* Sc₂ZnN (Cmcm): r2SCAN share of the positive part of the expansion at 300 K that modes with a negative Grüneisen parameter cancel, by r2SCAN 0.00 %, mean linear thermal expansion at 300 K in the full quasi-harmonic approximation by r2SCAN 10.9 10⁻⁶/K
* Heusler Co2MnGa (Fm-3m): r2SCAN share of the positive part of the expansion at 300 K that modes with a negative Grüneisen parameter cancel, by r2SCAN 0.00 %, mean linear thermal expansion at 300 K in the full quasi-harmonic approximation by r2SCAN 14.8 10⁻⁶/K
* barium dititanate (C2): r2SCAN share of the positive part of the expansion at 300 K that modes with a negative Grüneisen parameter cancel, by r2SCAN 1 %, mean linear thermal expansion at 300 K in the full quasi-harmonic approximation by r2SCAN 10.7 10⁻⁶/K, thermal pressure coefficient from 300 to 1000 K by r2SCAN 4.17 MPa/K
* V₆CoNi (Pm3̄): r2SCAN share of the positive part of the expansion at 300 K that modes with a negative Grüneisen parameter cancel, by r2SCAN 0.00 %, mean linear thermal expansion at 300 K in the full quasi-harmonic approximation by r2SCAN 7.2 10⁻⁶/K, thermal stress on silicon for each kelvin (from the expansion by r2SCAN) 1.74 MPa/K
* Zr₂TcCo (Fm3̄m): r2SCAN share of the positive part of the expansion at 300 K that modes with a negative Grüneisen parameter cancel, by r2SCAN 0.00 %, mean linear thermal expansion at 300 K in the full quasi-harmonic approximation by r2SCAN 7.4 10⁻⁶/K
* ScGeSi (Cmcm): r2SCAN share of the positive part of the expansion at 300 K that modes with a negative Grüneisen parameter cancel, by r2SCAN 0.00 %, mean linear thermal expansion at 300 K in the full quasi-harmonic approximation by r2SCAN 14.3 10⁻⁶/K
* TiNb₂C₃ (C2/m): r2SCAN share of the positive part of the expansion at 300 K that modes with a negative Grüneisen parameter cancel, by r2SCAN 0.00 %, mean linear thermal expansion at 300 K in the full quasi-harmonic approximation by r2SCAN 6.5 10⁻⁶/K
* Ba₃Hf₂O₇ (I4/mmm): r2SCAN share of the positive part of the expansion at 300 K that modes with a negative Grüneisen parameter cancel, by r2SCAN 1 %, mean linear thermal expansion at 300 K in the full quasi-harmonic approximation by r2SCAN 8.5 10⁻⁶/K, highest thermal expansion in any direction at 300 K by r2SCAN 10.6 10⁻⁶/K, lowest thermal expansion in any direction at 300 K by r2SCAN 6.7 10⁻⁶/K, thermal expansion along the least expanding axis at 300 K by r2SCAN 6.7 10⁻⁶/K
* ScTi₃N₄ (Cmmm): r2SCAN share of the positive part of the expansion at 300 K that modes with a negative Grüneisen parameter cancel, by r2SCAN 0.00 %, mean linear thermal expansion at 300 K in the full quasi-harmonic approximation by r2SCAN 7.6 10⁻⁶/K
* RaSr2MgSi2O8 (P-3m1): r2SCAN share of the positive part of the expansion at 300 K that modes with a negative Grüneisen parameter cancel, by r2SCAN 0.00 %, mean linear thermal expansion at 300 K in the full quasi-harmonic approximation by r2SCAN 13.4 10⁻⁶/K, mismatch between 5 × 10⁻⁶/K and the mean linear thermal expansion from 300 to 1000 K by r2SCAN 8.72 10⁻⁶/K
* ZrFe₄Al (F4̄3m): r2SCAN share of the positive part of the expansion at 300 K that modes with a negative Grüneisen parameter cancel, by r2SCAN 0.00 %, mean linear thermal expansion at 300 K in the full quasi-harmonic approximation by r2SCAN 19.1 10⁻⁶/K
* ordered NiGe₀.₁₂₅Si₀.₈₇₅ (P1̄): r2SCAN share of the positive part of the expansion at 300 K that modes with a negative Grüneisen parameter cancel, by r2SCAN 0.00 %, mean linear thermal expansion at 300 K in the full quasi-harmonic approximation by r2SCAN 10.1 10⁻⁶/K
* GaTi₃N₂ (P6₃/mmc): r2SCAN share of the positive part of the expansion at 300 K that modes with a negative Grüneisen parameter cancel, by r2SCAN 0.00 %, mean linear thermal expansion at 300 K in the full quasi-harmonic approximation by r2SCAN 8.3 10⁻⁶/K
* Sc₂InAl₂ (Cmmm): r2SCAN share of the positive part of the expansion at 300 K that modes with a negative Grüneisen parameter cancel, by r2SCAN 0.00 %, mean linear thermal expansion at 300 K in the full quasi-harmonic approximation by r2SCAN 13.0 10⁻⁶/K
* Zr₆FeGa₂ (P6̄2m): r2SCAN share of the positive part of the expansion at 300 K that modes with a negative Grüneisen parameter cancel, by r2SCAN 0.00 %, mean linear thermal expansion at 300 K in the full quasi-harmonic approximation by r2SCAN 11.0 10⁻⁶/K
* PtZn3 (I4/mmm): r2SCAN share of the positive part of the expansion at 300 K that modes with a negative Grüneisen parameter cancel, by r2SCAN 0.00 %, mean linear thermal expansion at 300 K in the full quasi-harmonic approximation by r2SCAN 17.1 10⁻⁶/K, mismatch between 21 × 10⁻⁶/K and the mean linear thermal expansion at 300 K by r2SCAN 5.6 10⁻⁶/K